Calculated properties

1. CsMgZn3P3 [#25]: DFT (r2SCAN) energy above hull (E_hull) 6 meV per atom, cohesive energy 2.64 eV per atom, ρ 4.16 g/cm^3